{"formula": "the gas-phase reaction Sn(NMe2)(OiPr)3 → Sn(OiPr)3 + NMe2", "xc": "r2SCAN-D4//PBE0-D3(BJ)", "remark": "not checked against measurements", "bond dissociation enthalpy, ΔH_298 [kJ/mol]": 209.0}
{"formula": "gas-phase reaction MgCp2 → MgCp + Cp", "xc": "PBE0-D3(BJ)", "remark": "not checked against measurements", "bond dissociation enthalpy, ΔH_298 [kJ/mol]": 328.9, "ΔS_rxn at 298 K and 1 bar [J/(mol K)]": 191}
{"formula": "gas-phase reaction Ag(hfac)(SMe2) → Ag(hfac) + Me2S", "case": "hfac: hexafluoroacetylacetonato", "xc": "ωB97M-V//PBE0-D3(BJ)", "remark": "not checked against measurements", "bond dissociation enthalpy, ΔH_298 [kJ/mol]": 110.6, "reaction Gibbs energy, Δ_rG, at T = 298 K and p = 1 bar [kJ/mol]": 64, "reaction Gibbs energy, Δ_rG, at T = 500 K and p = 1 bar [kJ/mol]": 29, "reaction Gibbs energy, Δ_rG, at T = 700 K and p = 1 bar [kJ/mol]": -6}
{"formula": "gas-phase reaction La(acnac)3 → La(acnac)2 + acnac", "case": "acnac: 4-methylamino-3-penten-2-onato", "xc": "PBE0-D3(BJ)", "remark": "not checked against measurements; the functionals disagree widely", "bond dissociation enthalpy, ΔH_298 [kJ/mol]": 441.5, "ΔS_rxn at 298 K and 1 bar [J/(mol K)]": 208}
{"formula": "the gas-phase reaction SiCl2(NCMe) → SiCl2 + MeCN", "case": "NCMe: acetonitrile", "xc": "ωB97M-V//PBE0-D3(BJ)", "remark": "not checked against measurements", "bond dissociation enthalpy, ΔH_298 [kJ/mol]": 36.9, "reaction Gibbs energy, Δ_rG, at T = 298 K and p = 1 bar [kJ/mol]": -3, "reaction Gibbs energy, Δ_rG, at T = 500 K and p = 1 bar [kJ/mol]": -33, "reaction Gibbs energy, Δ_rG, at T = 700 K and p = 1 bar [kJ/mol]": -62}
{"formula": "gas-phase reaction RhCp(cod) → Rh(cod) + Cp", "case": "cod: 1,5-cyclooctadiene", "xc": "r2SCAN-D4//PBE0-D3(BJ)", "remark": "not checked against measurements", "bond dissociation enthalpy, ΔH_298 [kJ/mol]": 382.6}
{"formula": "gas-phase reaction SiF3(OtBu) → SiF2(OtBu) + F", "xc": "ωB97M-V//PBE0-D3(BJ)", "bond dissociation enthalpy, ΔH_298 [kJ/mol]": 686.8, "reaction Gibbs energy, Δ_rG, at T = 298 K and p = 1 bar [kJ/mol]": 642, "reaction Gibbs energy, Δ_rG, at T = 500 K and p = 1 bar [kJ/mol]": 612, "reaction Gibbs energy, Δ_rG, at T = 700 K and p = 1 bar [kJ/mol]": 581}
{"formula": "gas-phase reaction WF5(SMe) → WF5 + SMe", "xc": "ωB97M-V//PBE0-D3(BJ)", "remark": "not checked against measurements", "bond dissociation enthalpy, ΔH_298 [kJ/mol]": 208.1, "reaction Gibbs energy, Δ_rG, at T = 298 K and p = 1 bar [kJ/mol]": 153, "reaction Gibbs energy, Δ_rG, at T = 500 K and p = 1 bar [kJ/mol]": 115, "reaction Gibbs energy, Δ_rG, at T = 700 K and p = 1 bar [kJ/mol]": 78}
{"formula": "gas-phase reaction Si(OMe)3(OSiH3) → Si(OMe)2(OSiH3) + OMe", "xc": "ωB97M-V//PBE0-D3(BJ)", "remark": "not checked against measurements", "bond dissociation enthalpy, ΔH_298 [kJ/mol]": 520.4, "reaction Gibbs energy, Δ_rG, at T = 298 K and p = 1 bar [kJ/mol]": 465, "reaction Gibbs energy, Δ_rG, at T = 500 K and p = 1 bar [kJ/mol]": 427, "reaction Gibbs energy, Δ_rG, at T = 700 K and p = 1 bar [kJ/mol]": 388}
{"formula": "gas-phase reaction TiEt(NMe2)3 → TiEt(NMe2)2 + NMe2", "xc": "ωB97M(2)//PBE0-D3(BJ)", "remark": "not checked against measurements", "bond dissociation enthalpy, ΔH_298 [kJ/mol]": 355.7}
{"formula": "gas-phase reaction ScPh3 → ScPh2 + Ph", "xc": "ωB97M-V//PBE0-D3(BJ)", "remark": "not checked against measurements", "bond dissociation enthalpy, ΔH_298 [kJ/mol]": 349.4, "reaction Gibbs energy, Δ_rG, at T = 298 K and p = 1 bar [kJ/mol]": 291, "reaction Gibbs energy, Δ_rG, at T = 500 K and p = 1 bar [kJ/mol]": 249, "reaction Gibbs energy, Δ_rG, at T = 700 K and p = 1 bar [kJ/mol]": 209}
{"formula": "gas-phase reaction Mo(NtBu)2Cl2 → Mo(NtBu)2Cl + Cl", "xc": "ωB97M-V//PBE0-D3(BJ)", "bond dissociation enthalpy, ΔH_298 [kJ/mol]": 400.8, "reaction Gibbs energy, Δ_rG, at T = 298 K and p = 1 bar [kJ/mol]": 356, "reaction Gibbs energy, Δ_rG, at T = 500 K and p = 1 bar [kJ/mol]": 325, "reaction Gibbs energy, Δ_rG, at T = 700 K and p = 1 bar [kJ/mol]": 293}
{"formula": "gas-phase reaction TeF2 → TeF + F", "xc": "CCSD(T)//PBE0-D3(BJ)", "remark": "spin-orbit coupling is treated only roughly", "bond dissociation enthalpy, ΔH_298 [kJ/mol]": 352.2}
{"formula": "gas-phase reaction WCl(NMe2)5 → W(NMe2)5 + Cl", "xc": "r2SCAN-D4//PBE0-D3(BJ)", "remark": "the functionals disagree widely", "bond dissociation enthalpy, ΔH_298 [kJ/mol]": 375.5}
{"formula": "gas-phase reaction SnH2 → SnH + H", "xc": "CCSD(T)//PBE0-D3(BJ)", "remark": "spin-orbit coupling is treated only roughly", "bond dissociation enthalpy, ΔH_298 [kJ/mol]": 252.9}
{"formula": "gas-phase reaction Sc(SMe)3 → Sc(SMe)2 + SMe", "xc": "r2SCAN-D4//PBE0-D3(BJ)", "remark": "not checked against measurements", "bond dissociation enthalpy, ΔH_298 [kJ/mol]": 363.4}
{"formula": "the gas-phase reaction Ag(NEtMe) → Ag + NEtMe", "xc": "ωB97M-V//PBE0-D3(BJ)", "remark": "not checked against measurements", "bond dissociation enthalpy, ΔH_298 [kJ/mol]": 122.7, "reaction Gibbs energy, Δ_rG, at T = 298 K and p = 1 bar [kJ/mol]": 84, "reaction Gibbs energy, Δ_rG, at T = 500 K and p = 1 bar [kJ/mol]": 58, "reaction Gibbs energy, Δ_rG, at T = 700 K and p = 1 bar [kJ/mol]": 33}
{"formula": "the gas-phase reaction MnCp(CO)2(N2) → MnCp(CO)(N2) + CO", "xc": "CCSD(T)//PBE0-D3(BJ)", "bond dissociation enthalpy, ΔH_298 [kJ/mol]": 197.7}
{"formula": "gas-phase reaction SiF4(C2H4) → SiF4 + C2H4", "xc": "r2SCAN-D4//PBE0-D3(BJ)", "remark": "not checked against measurements; a ligand is only loosely held", "bond dissociation enthalpy, ΔH_298 [kJ/mol]": 6.7}
{"formula": "the gas-phase reaction GaMe2Br → GaMe2 + Br", "xc": "CCSD(T)//PBE0-D3(BJ)", "remark": "not checked against measurements", "bond dissociation enthalpy, ΔH_298 [kJ/mol]": 402.7}
{"formula": "gas-phase reaction CoCp(CO)2 → CoCp(CO) + CO", "xc": "r2SCAN-D4//PBE0-D3(BJ)", "remark": "this method missed its lab check", "bond dissociation enthalpy, ΔH_298 [kJ/mol]": 191.5}
{"formula": "gas-phase reaction TaEt5 → TaEt4 + Et", "xc": "ωB97M(2)//PBE0-D3(BJ)", "bond dissociation enthalpy, ΔH_298 [kJ/mol]": 238.8}
{"formula": "the gas-phase reaction NbF5(NHMe2) → NbF5 + HNMe2", "xc": "ωB97M-V//PBE0-D3(BJ)", "remark": "not checked against measurements", "bond dissociation enthalpy, ΔH_298 [kJ/mol]": 134.8, "reaction Gibbs energy, Δ_rG, at T = 298 K and p = 1 bar [kJ/mol]": 85, "reaction Gibbs energy, Δ_rG, at T = 500 K and p = 1 bar [kJ/mol]": 52, "reaction Gibbs energy, Δ_rG, at T = 700 K and p = 1 bar [kJ/mol]": 19}
{"formula": "gas-phase reaction ScCp2(NHMe) → ScCp2 + NHMe", "xc": "CCSD(T)//PBE0-D3(BJ)", "remark": "not checked against measurements", "bond dissociation enthalpy, ΔH_298 [kJ/mol]": 374.8}